DFT-PBE gives intermetallic RuCuAl2 (#123) an electronic density of states near the Fermi level (within about 0.4 eV) of 0.308 states/eV per atom.
DFT-r2SCAN predicts that the (100) facet of Ga3As2P (#119) (film thickness 6.0 Å) has a conduction band minimum below the vacuum level of 4.82 eV.
PBE+D3(BJ) gives the (10-10) facet of wurtzite indium(III) phosphide (#186) (film thickness 10.9 Å) an IP of 5.11 eV. In the lab, InP (F-43m) shows an ionisation energy of 5.7 eV (sum of gap and electron affinity).
DFT-PBEsol gives Fe2Si (diiron silicide) (#69) an electronic density of states near the Fermi level (within about 0.4 eV) of 0.860 states/eV per atom, a near-E_F spin polarization of 22.66 % and a largest on-site spin moment of 1.177 Bohr magnetons.